First-principles data

According to HSEsol, Mg7ZnGa16Te16Se16 (space group C2) has a net spin moment of 0.0 μB per atom.

At the DFT (r2SCAN) level, the neutral point defect Va_N in Sr2VN3 (space group C2/c) shows a ΔM_tot per vacancy of 1 μ_B.

According to DFT (r2SCAN), CaAg2Cd9 (space group I4_1/amd) has a formation energy E_f of the most favorable swap defect between two different elements of 0.13 eV.

According to DFT (r2SCAN), Pb2SiO6 (space group C2/c) has a density of 7.57 g/cm³, a decomposition energy (negative if stable) of 170 meV atom⁻¹ and an energy of cohesion of 4.52 eV atom⁻¹.